BeNaAsO₄ [I4̄] by r2SCAN shifted to the HSE06 gap => optical absorption edge at 1 μm⁻¹ (direct transitions only) 6.83 eV, calculated absorption onset energy minus bandgap 0.35 eV, optical absorption edge at 10 μm⁻¹ (direct transitions only) 7.31 eV, direct-transition absorption coefficient α(589 nm) 0.00 per μm, ideal solar cell efficiency η (thickness L = 0.5 μm, direct absorption) 0.0 %
SnCa₂S₄ [Ama2] by r2SCAN+rVV10 => calculated minimum direct band gap with spin-orbit coupling 3.08 eV
C8H24Ge2InP [P-1] by r2SCAN+SOC => valence-band spin splitting 0.00 meV, valence-band spin-splitting coefficient α 0.00 eV Å, conduction-band spin splitting 0.00 meV, spin-splitting coefficient α for conduction electrons 0.00 eV Å
Rh₂FeNp [P4/mmm] by r2SCAN => real part ε1 of the complex permittivity for 633 nm light 6.7, ε″(633 nm) 21
PtRhNiTa [I4̄m2] by r2SCAN => average partial charge on tantalum by Bader partitioning 1.64 e, average partial charge on nickel by Bader partitioning -0.08 e, average partial charge on rhodium by Bader partitioning -0.54 e, average partial charge on platinum by Bader partitioning -1.01 e
2H-WTe₂ by r2SCAN+rVV10 => electron mass m* in the basal (ab) plane 0.45 m₀, electron effective mass along [001] 0.49 m₀
Al₉Pt₂Sr₃ [Immm] by r2SCAN => average partial charge on strontium by Bader partitioning 1.29 e, average partial charge on platinum by Bader partitioning -3.80 e, average partial charge on aluminum by Bader partitioning 0.41 e
Zn₄PdSr₂Si₃ [P4̄m2] by r2SCAN => (ρλ)_max (worst transport axis) 36.2 ×10⁻¹⁶ Ω m²